Calculations on Si: silicon with 1 B and 3 O added, and 1 Si removed, in charge state −1, structure 70e300 with DFT (r2SCAN) yield an energy relative to the initial configuration of -0.49 eV.

Calculations on the (100) thiospinel CuRh2S4 surface with RPBE yield an Ead of H using RPBE of -0.35 eV.

Calculations on orthorhombic BaIn2O4 (No. 62) with r2SCAN+rVV10 yield an ionisation energy of a hydrogen-like donor of 24.59 meV, an effective donor Bohr radius aD of 21.3 Å and a static relative permittivity εr screening a point charge of 13.6.

Calculations on Pd3Au/Ag/Pd(111), 50 °C with VASP (RPBE) yield a d-band center of -1.37 eV, a minimum site-exchange energy with the second layer of 0.06 eV, an adsorption energy per adsorbed CO of -1.50 eV and a θ_CO of 0.31 ML.